First-principles data

Formula; Symmetry; Case; Functional; Result
CoCuSi2; Pmc21; (010) surface, 11.3 Å film; WC; density of states within about 0.2 eV of the Fermi level 0.481 states/eV per atom
AgInSn; P3m1; (11-20) surface, 6.7 Å film; DFT (PBEsol); surface energy 0.49 J/m²
ordered W0.5Mo0.5Se0.25Te1.75; Pm; neutral tungsten vacancy defect (next to 1 Se, 5 Te and 2 W), 24-atom supercell, elemental reference states; rVV10; defect formation energy 1.06 eV
ordered ZnSe0.5Te0.5(11-20) surface; R3m; d_slab = 6.3 Å; SevenNet-l3i5 (machine-learned potential); surface energy 0.27 J/m²